Simulation summary

r²SCAN+D3(BJ) gives a sheet of InBr3 in C2/m (1 layer) a cleavage energy of 0.18 J/m^2.
HSE06+D3 predicts that a 2D slab of MgS2C2O6F6 in R-3, rhombohedral (2-layer stack) has a cleavage energy of 0.09 J/m^2.
rev-vdW-DF2 predicts that a 2D slab of BiSbSeTe2 in Cm, monoclinic (1-layer-thick film) has a cleavage energy of 0.35 J/m^2.
r²SCAN+D3(BJ) gives a sheet of MoReSe4 in Cm (2 layers) a cleavage energy of 0.48 J/m^2.